Calculated properties

compound & system & theory & remark & log10 of the vapor pressure in Pa at 125 °C & log10 of the vapor pressure in Pa at 175 °C & log10 of the vapor pressure in Pa at 225 °C \\
\hline
solid Cu3(C5HF6N2)3 (C5HF6N2 has SMILES FC(F)(F)c1cc(C(F)(F)F)[n-]n1) & molecular crystal, SG P-1, 2 f.u./primitive cell & r2SCAN-D4//rev-vdW-DF2 & the same calculation in rev-vdW-DF2 missed its lab check on differences between like compounds; melting and decomposition are ignored; this method overstates metal-organics' vapor pressures, on average over tenfold; a very soft mode may overstate the entropy and pressure & -1.4 & 1.0 & 2.8 \\